Formula; Symmetry; Method; Result
monoclinic ordered GeTe0.5S0.5; P21/m; DFT (r2SCAN); "electron density-of-states effective mass 0.60 m_0; 300 K effective density of conduction-band states N_C 1.2e+19 per cm³; energy separation between the two lowest conduction bands 0.39 eV; hole eff. mass 0.18 m_0; density-of-states mass m_d* for holes 0.34 m_0; effective density of states at the valence band edge at 300 K 4.9e+18 per cm³"
Ca3Ag3Ga; C2/m; DFT (r2SCAN); "plasma frequency 3.33 eV; root-mean-square Fermi velocity 4.14 ×10⁵ m/s; figure of merit ρ_0λ 20.2 ×10⁻¹⁶ Ω m²; ħω_p,min 2.25 eV; largest principal value of ω_p 4.04 eV; best-axis ρλ 14.1 ×10⁻¹⁶ Ω m²"
triclinic C6H16Cl2P2Sn; P-1; r²SCAN+rVV10; "conduction-band effective mass at 17° from [1−1−1] 0.90 m_0; conduction-band effective mass at 18° from [01−1] 2.1 m_0; electron m* at 16° relative to the a axis 3.3 m_0"
TlFe2Se2; Cmcm; DFT (r2SCAN); "Pugh's ductility index (B/G) 2.19; speed of sound (longitudinal) 3.08 km s⁻¹; shear wave velocity 1.64 km s⁻¹; mean sound velocity v_m 1.84 km s⁻¹; Debye temperature θ_D 196 K; minimal lattice thermal conductivity (k_min) 0.45 W/m·K"
monoclinic Tl2UO2S2; C2/m; r²SCAN+rVV10 shifted to the HSE06 gap; "computed absorption onset relative to the band gap 0.34 eV; photon energy at which the direct absorption coefficient reaches 10 μm⁻¹ 2.73 eV; absorption coefficient at 589 nm from direct transitions 0.00 per μm; ideal PCE at 0.5 μm absorber thickness (direct transitions only) 15.0 %"
rhombohedral K2ZrI6; R-3; r²SCAN+rVV10; "hull distance 19 meV/atom; cohesive energy 3.20 eV atom⁻¹; ρ_calc 4.18 g cm⁻³; ΔE_f with SOC -1.341 eV atom⁻¹"
Mg2Zn2Ga7; C2/m; DFT (r2SCAN); bulk modulus K 57 GPa
cubic VWCrMn; F-43m; DFT (r2SCAN); "ε_2^inter(0.5 eV) 41; ε_2^inter(0.75 eV) 25; ε_2^inter(1 eV) 29; ε_2^inter(1.25 eV) 31; ε_2^inter(1.5 eV) 28; ε_2^inter(2 eV) 36"
Au3Zn2Al; Cmmm; DFT (r2SCAN); "reflectance at 450 nm 72 %; reflectance at 550 nm 73 %; reflectance at 633 nm 72 %; reflectance at 650 nm 73 %"
tetragonal Mg5Ag4Sn; P4/mmm; DFT (r2SCAN); "average QTAIM atomic volume of Mg 6.6 Å³; average QTAIM atomic volume of Ag 30.5 Å³; average QTAIM atomic volume of Sn 36.8 Å³"
monoclinic Rb2Tl3GaBr6; C2/m; r²SCAN + spin-orbit coupling; r2SCAN E_g w/ SOC 2.69 eV
tetragonal LaRh2GaP; P4/nmm; DFT (r2SCAN); cell volume per atom 17.6 Å³/atom
CoMn2Te4; Fd-3m; DFT (r2SCAN); DOS at E_F with SOC 0.49 per eV per atom
orthorhombic ScZr4; Imma; DFT (r2SCAN); cell volume per atom 23.4 Å³/atom
monoclinic PaGeO4Cl; C2/m; DFT (r2SCAN); "average Pa Bader charge 3.05 e; average Ge Bader charge 2.53 e; average O Bader charge -1.23 e; average Cl Bader charge -0.64 e"
orthorhombic CeIrGe; Pnma; DFT (r2SCAN); "average QTAIM atomic volume of Ce 18.9 Å³; average QTAIM atomic volume of Ir 23.3 Å³; average QTAIM atomic volume of Ge 16.8 Å³"